Simulation summary

Experimentally, TiO2 (rutile, P42/mnm) has a mean surface energy of 2.2 J/m² (surface enthalpy). Within AM05, the (101) surface of rutile TiO2 (space group P42/mnm) (7.4 Å film) (remark: doubtful: it includes the strain energy of another functional's geometry) is found to have a surface energy γ of 1.21 J/m^2.

Within PBEsol, the neutral V_O defect (4-fold site) in monoclinic HfO2 (space group P2_1/c, no. 14) (24-atom supercell, O-rich conditions) (remark: doubtful: it includes the strain energy of another functional's geometry) is found to have an E_f of 6.57 eV.

tetragonal Si2GeC (space group P-4m2, no. 115) was studied in LDA, where its DOS near EF (about ±0.4 eV) equals 0.167 states/eV per atom.

The (100) surface of MgCd4SSe4 (space group Imm2) (4.3 Å film) was studied in PBE+D3 (remark: doubtful: it includes the strain energy of another functional's geometry), where its surface energy γ equals 0.50 J/m^2.

Within PBEsol, the (001) surface of ZrGeO4 (space group I41/a) (5.3 Å film) is found to have a mean nearest-neighbour (NN) spacing of 1.834 Å, a slab thickness d between the centres of the outermost atoms of 4.369 Å and a shortest interatomic distance d_min of 1.785 Å.

The (001) surface of CuS2 (space group Pa-3) (11.4 Å film) was studied in r2SCAN+rVV10 (remark: doubtful: it includes the strain energy of another functional's geometry), where its surface energy γ equals 0.44 J/m^2.

The Cd_Pd defect (14-fold site) in tetragonal TiWPd2Si4 (space group P4/mmm, no. 123) (substitution level 1/8) was studied in PBEsol, where its ΔE_sub equals 1.88 eV.

Within LDA, a sheet of MoSeTe (space group R3m) (2 layers) (remark: doubtful) is found to have an electron affinity χ of 5.09 eV.